First-principles data

Crystal; Symmetry; Case; Theory; Volume [Å^3/atom]
PdTeSe4; C2/m; -; r2SCAN+rVV10; 24
Y1.5Gd0.5BiO2; I4/mmm; random alloy; DFT (r2SCAN); 20
UCl2F; Cmcm; -; r2SCAN+rVV10; 24
BP0.369As0.631; F-43m; random alloy; DFT (r2SCAN); 13